Calculated properties

formula & space group & theory & C44 [GPa] & Hill-averaged Poisson ratio \\
\hline
ZrTiGe & I4/mmm & PET-OMat-S (machine-learned potential) & 81.34 & 0.290 \\